DFT results

compound, symmetry, system, method, energy of substitution [eV]
PtPdSi, P4/nmm, "Ga substituting for Si, 1 in 8", PBEsol, 0.03
Bi3La4Te, I4/mmm, "Ge-on-Bi substitution (site 1 of 2), substituted fraction x = 1/12", PBEsol, 0.47
C15 TiCo2, Fd-3m, "Ag substituting for Ti, 1 in 16", MACE-MPA-0 (machine-learned potential), 1.37
Ca2GaP3Pt7, F222, "Se-on-P substitution (4-fold site), substituted fraction x = 1/12", MACE-MPA-0 (machine-learned potential), 0.71